* GaBNP, Zn$_\text{Ga}$ center in a sheet, 1 out of 8: PBEsol (remark: doubtful: the moment doesn't fit the electron count, so bands are partly filled on this k-mesh) net spin moment of the cell 0.759 μB, largest spin moment on one atom 0.108 μB
* VMo$_{2}$WTe$_{8}$ (space group P3m1, trigonal), Va$_\text{Te}^{0}$ center (site 4 of 8), supercell size: 36 atoms: r²SCAN net spin moment of the cell 5.061 μB, largest spin moment on one atom 1.260 μB
* NpS (space group Fm$\bar{3}$m, cubic), v$_\text{Np}^{0}$ center, supercell size: 32 atoms: HSE06 (remark: doubtful) net spin moment of the cell 60.79 μB
* post-perovskite MgGeO3 (space group Cmcm), Co substituting for Ge, 1 in 6: r2SCAN+rVV10 net spin moment of the cell 1 μB, largest spin moment on one atom 0.817 μB
* U$_{2}$Cs$_{2}$O$_{7}$ (space group C2/m, monoclinic), v$_\text{O}^{0}$ center (4-fold site), supercell size: 33 atoms: PBEsol (remark: doubtful) net spin moment of the cell 2 μB
* TaFePb$_{2}$O$_{6}$ (space group Amm2, orthorhombic), v$_\text{Pb}^{0}$ center, supercell size: 30 atoms: r²SCAN (remark: not the ground state) net spin moment of the cell 13 μB, largest spin moment on one atom 3.911 μB
* Fr2LaAgBr6 (space group Fm-3m), Se substituting for Br, 1 in 18: r2SCAN+D3(BJ)-ATM net spin moment of the cell 1 μB, largest spin moment on one atom 0.318 μB
* CaSrNI (space group R3m, rhombohedral), Bi$_\text{Ca}$ center, 1 out of 7: SOGGA11 net spin moment of the cell 1 μB, largest spin moment on one atom 0.134 μB
* scheelite-type VYO$_{4}$, Zn$_\text{V}$ center, 1 out of 4: r2SCAN-L net spin moment of the cell 3 μB, largest spin moment on one atom 0.615 μB
* corundum-type V$_{2}$O$_{3}$ (space group R$\bar{3}$c, rhombohedral), Mn$_\text{V}$ center, Mn doping level: 25%: HSE06 net spin moment of the cell 10 μB, largest spin moment on one atom 4.368 μB
* SrCsCO$_{3}$F (space group Amm2, orthorhombic), Na$_\text{Sr}$ center, 1 out of 4: r²SCAN net spin moment of the cell 0.999 μB, largest spin moment on one atom 0.104 μB
* Na$_{2}$KSbCl$_{6}$ (space group R3, rhombohedral), Mg$_\text{Na}$ center (site 1 of 2), 1 out of 8: PBEsol net spin moment of the cell 1 μB, largest spin moment on one atom 0.126 μB
* Zn$_{2}$Hg$_{4}$Se$_{3}$Te$_{3}$ (space group Pm, monoclinic), As$_\text{Te}$ center (next to 4 Hg), 1 out of 6: mBEEF (remark: doubtful: the moment doesn't fit the electron count, so bands are partly filled on this k-mesh) net spin moment of the cell 0.629 μB, largest spin moment on one atom 0.105 μB
* LuLi$_{3}$Br$_{6}$ (space group C2, monoclinic), v$_\text{Lu}^{0}$ center, supercell size: 50 atoms: PBEsol net spin moment of the cell 1 μB, largest spin moment on one atom 0.199 μB
* Co$_{3}$Se$_{4}$O$_{10}$Cl$_{2}$ (space group C2/m, monoclinic), In$_\text{Co}$ center (site 1 of 2), 1 out of 6: r2SCAN+rVV10 net spin moment of the cell 14 μB, largest spin moment on one atom 2.584 μB
* Ba3SiO5 (space group I4/mcm), Cu substituting for Si, 1 in 4: optPBE-vdW net spin moment of the cell 2.999 μB, largest spin moment on one atom 0.942 μB
* La$_{2}$PoH$_{4}$ (space group R$\bar{3}$m, rhombohedral), v$_\text{H}^{0}$ center (6-fold site), supercell size: 49 atoms: N12 net spin moment of the cell 1 μB, largest spin moment on one atom 0.087 μB
* AlAu$_{2}$Zr$_{3}$ (space group Fd$\bar{3}$m, cubic), Li$_\text{Au}$ center, 1 out of 8: r²SCAN (remark: doubtful: the moment doesn't fit the electron count, so bands are partly filled on this k-mesh) net spin moment of the cell 0.957 μB, largest spin moment on one atom 0.193 μB
* CdIn2SeTe3 (space group P1), Zr substituting for In (site 1 of 2), 1 in 10: r²SCAN net spin moment of the cell 1 μB, largest spin moment on one atom 0.492 μB
* MnFr$_{2}$Cl$_{4}$ (space group I4/mmm, tetragonal), v$_\text{Mn}^{0}$ center, supercell size: 28 atoms: r²SCAN net spin moment of the cell 3 μB, largest spin moment on one atom 4.511 μB
* ReBa$_{2}$LiN$_{4}$ (space group P2$_{1}$/m, monoclinic), Rb$_\text{Ba}$ center (4-fold site), 1 out of 8: TASK net spin moment of the cell 1 μB, largest spin moment on one atom 0.154 μB
* Cs2SeF2Cl4 (space group I4/mmm), S substituting for Cl, 1 in 16: vdW-DF-cx net spin moment of the cell 1 μB, largest spin moment on one atom 0.713 μB
* wolframite-type NbScO$_{4}$ (space group P2/c, monoclinic), Gd$_\text{Sc}$ center, 1 out of 4: PBEsol net spin moment of the cell 7 μB, largest spin moment on one atom 6.739 μB
* zircon-type ZrSiO$_{4}$, Cr$_\text{Si}$ center, 1 out of 8: PBEsol net spin moment of the cell 2 μB, largest spin moment on one atom 1.472 μB